DFT results

Calculations on MnFe2Pt3Ni6 (space group Pmm2) (+1.2% biaxial strain in the (100) plane) with LAK yield an electronic DOS in a window of about ±0.4 eV centered on the Fermi energy of 0.428 states/eV per atom, a spin polarization near EF of -36.74 % and a highest spin moment of any atom of 3.847 Bohr magnetons.
Calculations on BaSrHfTiO6 (space group Pmmm) with PBEsol yield a mean atomic volume of 13.1 Å³ per atom.
With PBEsol, we obtain for KLiTa2S6 (space group R3) a conduction-band effective mass of 0.46 mₑ.
With HSE06@PBE, we obtain for tetragonal MgAg2SiTe4 (space group #82) a calculated minimum direct energy gap of 1.655 eV.
Calculations on trigonal W2SSeTe2 (space group #156) with TPSS (remark: doubtful: it includes the strain energy of another functional's geometry) yield a formation energy per atom of -0.31 eV/atom.
Calculations on hexagonal-diamond germanium (space group #194) ((0001)-plane biaxial strain: +1.5%) with SevenNet-l3i5 (machine-learned potential) yield a strain energy Es of 3.207 meV/atom and an average in-plane stress (tensile positive) of 1.394 GPa.
With PET-MAD-S 1.6 (machine-learned potential), we obtain for tetragonal ordered Cd0.8Hg0.2Se (space group #119) a mean atomic volume of 29.0 Å³ per atom.
With PBE, we obtain for a two-dimensional crystal of lead chloride a calculated minimum direct energy gap of 3.638 eV.
Calculations on monoclinic SnGeSi4O12 (space group #5) (external pressure of 8 GPa) with PBEsol yield an a of 8.203 Å, a lattice parameter b of 4.593 Å, a c of 10.87 Å, a ρ of 4.019 g/cm3, an average nearest-neighbour interatomic distance of 1.643 Å and a minimum first-shell distance around Si of 1.612 Å.
With PBEsol, we obtain for orthorhombic HfSnGe2O8 (space group #35) ((001)-plane biaxial strain: +2.25%) a mean atomic volume of 11.2 Å³ per atom.
With SevenNet-l3i5 (machine-learned potential), we obtain for cubic AgWO3 (space group #221) (remark: without LO-TO splitting) a top zone-centre optical mode of 501 cm-1.
With PBE, we obtain for trigonal GaAlBN3 (space group #156) (remark: doubtful: it includes the strain energy of another functional's geometry) a formation energy per atom of -0.85 eV/atom.